crystal, space group, case, method, remark, result
VMoAs4, Cm, "(010) surface, 6.5 Å film", r²SCAN, -, surface energy 1.46 J m-2
SrNbO3, I4/mcm, "(100) surface, 5.7 Å film", HSE06, -, calculated VBM–CBM gap 0.00 eV
InGa₅As₃Sb₃, Pm, -, r²SCAN, -, a 7.325 Å; b-axis length 4.225 Å; c lattice constant 10.38 Å
La₂AgCu, Pmn2₁, -, HSE06, -, density of states within about 0.2 eV of the Fermi energy 0.525 states/eV per atom
AuAg2InSn, Fmm2, -, RPA@r2SCAN, doubtful: the cell and its end members may not have kept one structure, ΔH_mix relative to AuAg₂In₂ (I4mm) and AuAg₂Sn₂ (I4mm) 25.88 meV atom⁻¹
Fe₂PtNi, I4/mmm, "neutral missing Fe atom, 32-site supercell", r²SCAN, -, average displacement of first-nearest-neighbor atoms away from the defect site -0.045 Å; maximum displacement of a host atom from its unrelaxed position 0.170 Å
Ta₅Ni₈(10-11) surface, R-3m, 4.1 Å thin film, HSE06, -, work function 4.58 eV
Pb₃Se₂Te(10-10) surface, P-3m1, 11.4 Å thin film, HSE12s, -, IP 5.19 eV
InNbO₄(110) surface, C2/m, 11.1 Å thin film, HSE06, -, calculated VBM–CBM gap 4.95 eV
Pb5SnS4Se2, Pm, "neutral Pb vacancy (site 1 of 5), 24-atom cell", GGA-PBEsol, -, calculated HOMO-LUMO energy gap ΔEHL 0.000 eV
PtNi₅Al₆, Pmmm, "neutral Pt-on-Al antisite defect (next to 6 Al, 6 Ni and 2 Pt), 24-site supercell", optB86b-vdW, -, density of states within about 0.4 eV of the Fermi energy 0.463 states/eV per atom
Ba₃FeO₄, R-3c, "neutral missing O atom (next to 1 Fe), 32-atom simulation cell, with respect to the elemental phases", r2SCAN+rVV10, -, formation energy E_f 5.66 eV